Relaxed structures from a DFT study of interstitial C at the Si core of the Lomer edge dislocation in SiC (F-43m)

They can include metastable forms and reference structures, such as a clean host or a free molecule. Learned potentials proposed many of the starting structures, and made any amorphous part.

The defect in the dipole's cell (C281Si280, charge +2), relaxed in r2SCAN:
561
Lattice="15.3561 -15.482 -1.5404 15.3562 15.482 1.5401 0 0 12.3218" pbc="T T T"
Si 15.291 -13.824 0
C 13.904 -12.65 0
C 16.947 -12.724 0
Si 15.736 -9.393 0.002
Si 18.81 -9.435 0.005
Si 12.73 -9.315 0.001
Si 9.726 -9.203 0
C 14.271 -8.26 0.001
C 17.306 -8.301 0.002
C 20.421 -8.348 0.002
C 8.186 -8.187 0
C 11.266 -8.2 0.001
Si 6.649 -5.155 0
Si 9.726 -5.157 0
Si 12.739 -5.073 0.001
Si 15.741 -4.995 0.001
Si 18.827 -4.949 0.001
Si 21.969 -4.876 0.001
Si 25.119 -4.877 0.001
C 8.188 -4.165 -0.001
C 11.201 -4.055 0.001
C 5.178 -4.048 -0.001
C 14.177 -3.915 0.002
C 17.226 -3.867 0.001
C 20.346 -3.794 0
C 26.742 -3.795 0
C 23.544 -3.696 0
Si 7.033 -1.019 -0.007
Si 9.364 -1.039 -0.003
Si 4.12 -0.703 0.009
Si 12.281 -0.728 0.019
Si 1.089 -0.594 0.002
Si 15.296 -0.601 0.002
Si 18.379 -0.522 0
Si 28.713 -0.52 0
Si 21.56 -0.364 0
Si 25.53 -0.364 0
C 10.601 0.312 0.031
C 15.054 -14.908 1.541
Si 14.063 -11.562 1.541
Si 17.106 -11.63 1.541
C 18.749 -10.557 1.541
C 15.655 -10.486 1.54
C 12.672 -10.369 1.54
Si 8.187 -7.178 1.54
Si 11.269 -7.182 1.541
Si 14.284 -7.194 1.541
Si 17.322 -7.191 1.542
Si 20.431 -7.195 1.545
Si 23.543 -7.198 1.545
C 6.641 -6.166 1.54
C 9.732 -6.167 1.54
C 12.777 -6.114 1.541
C 15.79 -6.084 1.542
C 18.868 -6.076 1.541
C 21.989 -6.037 1.541
Si 8.188 -3.165 1.538
Si 5.25 -3.009 1.538
Si 11.132 -3.02 1.542
Si 14.066 -2.84 1.547
Si 17.114 -2.766 1.542
Si 20.267 -2.668 1.541
Si 26.823 -2.668 1.541
Si 23.545 -2.536 1.541
C 6.773 -2.028 1.533
C 9.61 -2.04 1.539
C 3.913 -1.765 1.546
C 15.485 -1.682 1.543
C 18.574 -1.617 1.541
C 28.517 -1.616 1.541
C 21.779 -1.482 1.54
C 25.31 -1.482 1.54
Si 6.177 1.438 1.545
Si 10.225 1.412 1.541
Si 3.008 1.59 1.543
Si 13.373 1.581 1.542
Si 16.443 1.655 1.54
Si 19.451 1.757 1.54
Si 27.637 1.758 1.54
Si 22.257 2.087 1.54
Si 24.83 2.087 1.54
C 8.158 2.423 1.535
C 4.747 2.66 1.542
C 11.628 2.652 1.542
C 14.784 2.755 1.54
C 17.827 2.831 1.54
C 20.705 3.052 1.54
C 26.382 3.052 1.54
C 23.543 3.325 1.54
Si 12.914 6.041 1.543
Si 15.992 6.088 1.542
Si 18.999 6.167 1.541
Si 22.003 6.279 1.541
C 8.184 7.11 1.542
C 11.3 7.124 1.539
C 14.42 7.177 1.541
C 17.458 7.222 1.541
C 20.463 7.282 1.541
Si 18.995 10.414 1.54
Si 12.904 10.531 1.54
Si 15.992 10.49 1.541
C 14.507 11.617 1.541
C 17.559 11.573 1.542
C 12.475 -1.782 1.554
Si 6.603 5.978 1.568
Si 9.759 5.964 1.561
Si 15.298 -13.822 3.08
C 13.908 -12.651 3.08
C 16.957 -12.724 3.08
Si 15.739 -9.394 3.08
Si 18.817 -9.437 3.08
Si 12.731 -9.315 3.081
Si 9.726 -9.203 3.081
C 20.427 -8.351 3.08
C 14.272 -8.261 3.081
C 17.309 -8.303 3.08
C 8.186 -8.188 3.081
C 11.267 -8.201 3.081
Si 6.649 -5.154 3.08
Si 9.724 -5.156 3.08
Si 12.737 -5.072 3.081
Si 15.739 -4.994 3.082
Si 18.826 -4.948 3.081
Si 21.969 -4.876 3.081
Si 25.12 -4.877 3.081
C 8.186 -4.162 3.079
C 11.198 -4.055 3.081
C 5.179 -4.047 3.079
C 14.174 -3.915 3.084
C 17.223 -3.865 3.082
C 20.345 -3.793 3.081
C 26.743 -3.794 3.081
C 23.544 -3.695 3.081
Si 7.038 -1.029 3.08
Si 9.341 -1.037 3.081
Si 4.158 -0.681 3.083
Si 12.224 -0.692 3.084
Si 1.106 -0.589 3.081
Si 15.273 -0.594 3.081
Si 18.37 -0.52 3.081
Si 28.719 -0.519 3.081
Si 21.557 -0.364 3.081
Si 25.531 -0.364 3.08
C 5.887 0.383 3.08
C 10.493 0.373 3.083
C 2.784 0.513 3.082
C 13.594 0.507 3.082
C 16.678 0.572 3.081
C 19.77 0.672 3.081
C 27.318 0.672 3.081
C 22.727 1.07 3.08
C 24.361 1.07 3.08
Si 8.181 3.589 3.104
Si 4.886 3.768 3.086
Si 11.484 3.762 3.085
Si 14.623 3.849 3.082
Si 17.668 3.919 3.081
Si 20.613 4.103 3.081
Si 26.473 4.103 3.08
Si 23.543 4.29 3.08
C 6.587 4.787 3.083
C 9.781 4.779 3.081
C 12.978 4.92 3.081
C 16.074 4.994 3.081
C 19.058 5.112 3.081
C 22.014 5.274 3.081
C 25.071 5.274 3.08
Si 11.297 8.281 3.083
Si 14.408 8.289 3.082
Si 17.447 8.29 3.081
Si 20.461 8.301 3.081
C 9.742 9.443 3.081
C 12.861 9.403 3.08
C 15.941 9.399 3.081
C 18.955 9.371 3.081
Si 14.62 12.718 3.082
Si 17.673 12.652 3.084
C 16.251 13.805 3.082
C 15.054 -14.908 4.62
Si 14.062 -11.562 4.62
Si 17.106 -11.63 4.619
C 18.749 -10.557 4.62
C 15.655 -10.486 4.62
C 12.672 -10.37 4.621
Si 8.186 -7.177 4.62
Si 11.268 -7.182 4.62
Si 14.284 -7.194 4.62
Si 17.322 -7.192 4.619
Si 20.431 -7.195 4.616
Si 23.543 -7.199 4.616
C 6.641 -6.166 4.621
C 9.731 -6.167 4.621
C 12.776 -6.115 4.62
C 15.79 -6.085 4.62
C 18.868 -6.076 4.62
C 21.989 -6.037 4.62
Si 8.187 -3.165 4.621
Si 5.25 -3.01 4.621
Si 11.127 -3.017 4.621
Si 14.055 -2.831 4.621
Si 17.109 -2.764 4.621
Si 20.264 -2.667 4.621
Si 26.825 -2.667 4.621
Si 23.545 -2.536 4.621
C 6.77 -2.034 4.621
C 9.608 -2.041 4.621
C 3.922 -1.757 4.621
C 12.456 -1.765 4.621
C 15.477 -1.678 4.621
C 18.569 -1.616 4.621
C 28.519 -1.615 4.621
C 21.777 -1.482 4.621
C 25.311 -1.482 4.621
Si 6.215 1.438 4.621
Si 10.16 1.434 4.621
Si 3.027 1.596 4.621
Si 13.348 1.591 4.621
Si 16.433 1.658 4.621
Si 19.447 1.758 4.621
Si 27.64 1.758 4.621
Si 22.256 2.087 4.621
Si 24.831 2.087 4.621
C 8.184 2.405 4.621
C 4.768 2.659 4.621
C 11.605 2.654 4.621
C 14.773 2.755 4.621
C 17.823 2.83 4.621
C 20.703 3.051 4.621
C 26.383 3.051 4.621
C 23.543 3.325 4.621
Si 6.613 5.958 4.621
Si 9.757 5.952 4.621
Si 12.911 6.041 4.621
Si 15.991 6.087 4.621
Si 18.998 6.167 4.621
Si 22.003 6.279 4.621
C 8.187 7.109 4.621
C 11.3 7.125 4.621
C 14.42 7.176 4.621
C 17.458 7.222 4.621
C 20.463 7.282 4.621
Si 18.996 10.415 4.62
Si 12.905 10.532 4.621
Si 15.994 10.491 4.622
C 14.509 11.617 4.621
C 17.561 11.574 4.622
Si 8.181 3.589 6.137
Si 15.291 -13.824 6.161
C 13.903 -12.65 6.161
C 16.947 -12.724 6.161
Si 15.735 -9.393 6.159
Si 18.809 -9.435 6.156
Si 12.73 -9.315 6.16
Si 9.725 -9.203 6.161
C 14.27 -8.26 6.16
C 17.306 -8.302 6.159
C 20.421 -8.349 6.159
C 8.186 -8.187 6.161
C 11.266 -8.2 6.161
Si 6.649 -5.154 6.161
Si 9.724 -5.156 6.161
Si 12.737 -5.072 6.16
Si 15.739 -4.995 6.159
Si 18.826 -4.949 6.16
Si 21.968 -4.876 6.16
Si 25.119 -4.877 6.16
C 8.186 -4.163 6.162
C 11.198 -4.055 6.16
C 5.179 -4.048 6.162
C 14.174 -3.915 6.157
C 17.224 -3.866 6.16
C 20.345 -3.794 6.16
C 26.743 -3.795 6.161
C 23.544 -3.696 6.161
Si 7.038 -1.029 6.162
Si 9.341 -1.037 6.161
Si 4.158 -0.681 6.159
Si 12.224 -0.692 6.158
Si 1.106 -0.589 6.16
Si 15.273 -0.594 6.16
Si 18.37 -0.52 6.161
Si 28.719 -0.518 6.161
Si 21.557 -0.364 6.161
Si 25.531 -0.364 6.161
C 5.887 0.383 6.161
C 10.493 0.373 6.159
C 2.784 0.513 6.16
C 13.594 0.507 6.16
C 16.678 0.572 6.161
C 19.77 0.672 6.161
C 27.318 0.672 6.161
C 22.727 1.07 6.161
C 24.361 1.07 6.161
Si 4.886 3.767 6.156
Si 11.484 3.762 6.157
Si 14.623 3.849 6.16
Si 17.668 3.919 6.161
Si 20.613 4.103 6.161
Si 26.473 4.103 6.161
Si 23.543 4.29 6.161
C 6.587 4.787 6.158
C 9.781 4.779 6.16
C 12.978 4.92 6.161
C 16.074 4.994 6.161
C 19.058 5.112 6.161
C 22.014 5.274 6.161
C 25.071 5.274 6.161
Si 11.297 8.281 6.159
Si 14.408 8.289 6.16
Si 17.447 8.29 6.16
Si 20.461 8.301 6.161
C 9.742 9.443 6.161
C 12.861 9.402 6.162
C 15.941 9.399 6.161
C 18.955 9.371 6.161
Si 14.624 12.719 6.161
Si 17.68 12.657 6.161
C 16.256 13.808 6.161
C 15.041 -14.91 7.701
Si 14.055 -11.562 7.701
Si 17.088 -11.631 7.7
C 15.647 -10.483 7.7
C 18.734 -10.549 7.699
C 12.668 -10.368 7.701
Si 8.186 -7.177 7.701
Si 11.269 -7.182 7.701
Si 14.284 -7.194 7.7
Si 17.321 -7.191 7.7
Si 20.43 -7.195 7.7
Si 23.541 -7.197 7.698
C 6.641 -6.166 7.701
C 9.732 -6.167 7.701
C 12.776 -6.114 7.7
C 15.789 -6.084 7.7
C 18.868 -6.077 7.701
C 21.988 -6.038 7.701
Si 8.188 -3.165 7.703
Si 5.25 -3.01 7.703
Si 11.132 -3.02 7.7
Si 14.066 -2.84 7.695
Si 17.114 -2.767 7.7
Si 20.267 -2.668 7.701
Si 26.823 -2.668 7.701
Si 23.545 -2.536 7.701
C 6.772 -2.028 7.708
C 9.61 -2.04 7.703
C 3.913 -1.765 7.695
C 12.475 -1.782 7.688
C 15.485 -1.682 7.699
C 18.574 -1.617 7.7
C 28.516 -1.616 7.701
C 21.779 -1.483 7.701
C 25.31 -1.482 7.701
Si 6.177 1.438 7.696
Si 10.224 1.412 7.701
Si 3.008 1.59 7.699
Si 13.373 1.581 7.7
Si 16.443 1.655 7.701
Si 19.451 1.757 7.701
Si 27.637 1.758 7.701
Si 22.257 2.087 7.701
Si 24.83 2.088 7.701
C 8.157 2.423 7.706
C 4.747 2.66 7.699
C 11.628 2.652 7.7
C 14.784 2.755 7.701
C 17.827 2.831 7.701
C 20.705 3.052 7.701
C 26.382 3.052 7.701
C 23.543 3.325 7.701
Si 6.602 5.978 7.674
Si 9.759 5.964 7.681
Si 12.914 6.041 7.698
Si 15.993 6.088 7.7
Si 18.999 6.167 7.701
Si 22.003 6.279 7.701
C 8.184 7.11 7.7
C 11.3 7.124 7.702
C 14.42 7.177 7.701
C 17.458 7.223 7.7
C 20.463 7.282 7.701
Si 18.996 10.415 7.701
Si 12.905 10.531 7.701
Si 15.994 10.49 7.7
C 14.508 11.617 7.701
C 17.56 11.574 7.699
Si 8.149 3.745 9.036
Si 15.27 -13.824 9.241
C 16.904 -12.721 9.241
C 13.889 -12.65 9.241
Si 15.734 -9.393 9.241
Si 18.809 -9.435 9.241
Si 12.729 -9.315 9.241
Si 9.725 -9.203 9.241
C 20.423 -8.352 9.241
C 14.27 -8.259 9.241
C 17.306 -8.301 9.241
C 8.186 -8.187 9.241
C 11.266 -8.2 9.241
Si 6.649 -5.155 9.242
Si 9.726 -5.157 9.242
Si 12.739 -5.073 9.241
Si 15.741 -4.995 9.24
Si 18.827 -4.949 9.241
Si 21.969 -4.876 9.241
Si 25.118 -4.877 9.241
C 8.188 -4.165 9.242
C 11.201 -4.055 9.241
C 5.178 -4.048 9.242
C 14.177 -3.915 9.239
C 17.226 -3.867 9.24
C 20.346 -3.795 9.241
C 26.742 -3.795 9.241
C 23.544 -3.696 9.241
Si 7.033 -1.02 9.249
Si 9.363 -1.039 9.245
Si 4.12 -0.704 9.232
Si 12.281 -0.728 9.223
Si 1.089 -0.594 9.239
Si 15.296 -0.601 9.24
Si 18.379 -0.522 9.241
Si 28.713 -0.52 9.241
Si 21.56 -0.365 9.241
Si 25.53 -0.364 9.241
C 10.6 0.313 9.211
C 5.832 0.364 9.23
C 2.758 0.506 9.24
C 13.632 0.494 9.239
C 16.696 0.568 9.241
C 19.778 0.671 9.241
C 27.313 0.671 9.241
C 22.728 1.07 9.241
C 24.36 1.07 9.241
Si 11.515 3.745 9.234
Si 4.839 3.759 9.231
Si 14.636 3.847 9.24
Si 17.673 3.919 9.241
Si 20.615 4.103 9.241
Si 26.47 4.104 9.241
Si 23.543 4.29 9.241
C 6.564 4.8 9.241
C 9.772 4.77 9.248
C 12.982 4.922 9.241
C 16.079 4.997 9.24
C 19.06 5.114 9.241
C 22.015 5.276 9.241
C 25.07 5.276 9.241
Si 11.294 8.28 9.241
Si 14.407 8.289 9.241
Si 17.446 8.29 9.241
Si 20.46 8.301 9.241
C 9.741 9.442 9.241
C 12.859 9.401 9.242
C 15.941 9.399 9.241
C 18.954 9.371 9.241
Si 14.62 12.718 9.24
Si 17.673 12.652 9.238
C 16.251 13.805 9.24
C 15.041 -14.91 10.782
Si 14.055 -11.562 10.782
Si 17.088 -11.631 10.783
C 15.647 -10.483 10.783
C 18.734 -10.549 10.784
C 12.668 -10.368 10.782
Si 8.187 -7.178 10.782
Si 11.27 -7.182 10.782
Si 14.284 -7.194 10.782
Si 17.322 -7.191 10.782
Si 20.431 -7.195 10.783
Si 23.541 -7.197 10.785
C 6.641 -6.167 10.782
C 9.733 -6.167 10.782
C 12.777 -6.114 10.782
C 15.79 -6.084 10.782
C 18.868 -6.077 10.782
C 21.988 -6.038 10.782
Si 8.189 -3.168 10.782
Si 5.248 -3.011 10.782
Si 11.138 -3.021 10.782
Si 14.071 -2.841 10.782
Si 17.118 -2.768 10.782
Si 20.268 -2.668 10.782
Si 26.822 -2.668 10.782
Si 23.545 -2.536 10.782
C 6.774 -2.03 10.782
C 9.613 -2.043 10.782
C 3.911 -1.765 10.782
C 12.48 -1.78 10.782
C 15.491 -1.684 10.782
C 18.577 -1.618 10.782
C 28.514 -1.616 10.781
C 21.781 -1.483 10.781
C 25.309 -1.483 10.781
Si 10.544 1.277 10.782
Si 5.891 1.372 10.781
Si 2.941 1.588 10.782
Si 13.445 1.574 10.782
Si 16.464 1.654 10.782
Si 19.458 1.757 10.782
Si 27.63 1.758 10.781
C 8.812 1.97 10.784
Si 22.258 2.087 10.782
Si 24.829 2.088 10.782
C 7.62 2.342 10.777
C 11.739 2.649 10.782
C 4.622 2.667 10.782
C 14.824 2.758 10.782
C 17.841 2.832 10.782
C 20.709 3.053 10.782
C 26.377 3.053 10.781
C 23.543 3.326 10.782
Si 6.61 5.98 10.781
Si 9.744 5.962 10.782
Si 12.912 6.041 10.782
Si 15.992 6.088 10.782
Si 18.999 6.167 10.782
Si 22.003 6.279 10.782
C 8.182 7.111 10.782
C 11.294 7.118 10.782
C 14.418 7.176 10.782
C 17.458 7.222 10.782
C 20.463 7.282 10.782
Si 18.995 10.414 10.782
Si 12.904 10.531 10.781
Si 15.992 10.49 10.781
C 14.507 11.616 10.781
C 17.559 11.573 10.78
C 5.833 0.364 12.333
C 2.758 0.506 12.324
C 13.632 0.494 12.325
C 16.696 0.568 12.322
C 19.778 0.671 12.322
C 27.313 0.671 12.322
C 22.728 1.07 12.322
C 24.361 1.07 12.322
Si 11.516 3.745 12.33
Si 4.839 3.759 12.332
Si 14.637 3.847 12.324
Si 17.673 3.919 12.322
Si 20.615 4.103 12.322
Si 26.471 4.104 12.322
Si 23.543 4.29 12.322
C 6.565 4.8 12.322
C 9.772 4.771 12.316
C 12.982 4.923 12.322
C 16.079 4.997 12.323
C 19.06 5.114 12.322
C 22.015 5.275 12.322
C 25.07 5.276 12.322
Si 11.294 8.28 12.322
Si 14.407 8.289 12.322
Si 17.446 8.289 12.322
Si 20.46 8.301 12.322
C 9.741 9.442 12.322
C 12.859 9.401 12.321
C 15.94 9.399 12.322
C 18.954 9.37 12.322
Si 17.67 12.65 12.322
Si 14.618 12.717 12.322
C 16.248 13.804 12.322
Si 8.151 3.746 12.529
